Relaxed structures from a DFT study of a free-standing (101) film of 6 cation layers cut from rutile (P42/mnm) GeO2; 2×1 cell, with 2 HCl taken up on each face per 46 Å² cell

They can include metastable forms, forms that only their symmetry keeps from distorting, and reference structures, such as a clean host or a free molecule. Many lattices were held, and may come from another functional. Learned potentials proposed many of the starting structures, and made any amorphous part.

A film (4 Cl, 24 Ge, 4 H and 48 O atoms), relaxed in r2SCAN+rVV10:
80
Lattice="8.8083 0 0 0 5.2593 0 0 0 30.4" pbc="T T F"
Cl 1.359 0.063 7.025
Cl 5.25 2.691 7.026
H 3.524 1.086 7.55
H 3.085 3.715 7.549
O 7.902 1.108 8.431
O 7.511 3.738 8.432
O 3.61 0.977 8.511
O 2.998 3.606 8.51
Ge 4.514 2.55 9.126
Ge 2.094 5.179 9.125
Ge 8.545 2.53 9.27
Ge 6.87 5.16 9.271
O 1.296 1.491 9.847
O 5.311 4.121 9.85
O 5.793 1.428 9.913
O 0.814 4.057 9.91
O 3.013 0.016 10.805
O 3.595 2.646 10.805
O 7.493 0.032 10.969
O 7.922 2.662 10.968
Ge 2.214 1.543 11.532
Ge 4.394 4.173 11.535
Ge 6.561 1.533 11.635
Ge 0.047 4.162 11.632
O 0.874 0.423 12.328
O 5.23 0.409 12.31
O 1.378 3.038 12.305
O 5.732 3.054 12.333
O 3.063 1.605 13.235
O 3.546 4.234 13.236
O 7.43 1.59 13.296
O 7.983 4.22 13.294
Ge 0.005 0.482 14.003
Ge 4.385 0.474 13.992
Ge 2.222 3.1 13.987
Ge 6.602 3.115 14.008
O 0.848 1.991 14.718
O 5.253 1.982 14.732
O 1.367 4.613 14.718
O 5.745 4.619 14.732
O 3.556 0.547 15.668
O 7.96 0.539 15.682
O 3.064 3.17 15.668
O 7.441 3.176 15.682
Ge 8.803 2.048 16.396
Ge 4.424 2.055 16.408
Ge 2.207 4.674 16.391
Ge 6.587 4.689 16.413
O 1.378 0.939 17.104
O 0.825 3.569 17.105
O 5.746 0.925 17.165
O 5.263 3.554 17.164
O 3.578 2.12 18.09
O 7.934 2.106 18.072
O 3.077 4.735 18.067
O 7.431 4.75 18.095
Ge 2.248 0.995 18.764
Ge 8.762 3.626 18.768
Ge 6.595 0.987 18.868
Ge 4.416 3.616 18.865
O 1.316 2.497 19.431
O 0.887 5.127 19.432
O 5.796 2.513 19.595
O 5.214 5.143 19.595
O 3.015 1.101 20.487
O 3.498 3.667 20.55
O 7.995 3.731 20.49
O 7.512 1.038 20.553
Ge 1.939 2.628 21.129
Ge 0.264 5.257 21.13
Ge 6.715 2.608 21.275
Ge 4.295 5.238 21.274
O 5.198 1.553 21.889
O 5.811 4.183 21.889
O 0.906 1.421 21.968
O 1.298 4.05 21.968
H 5.284 1.443 22.851
H 5.724 4.074 22.851
Cl 7.449 2.466 23.375
Cl 3.559 5.096 23.373
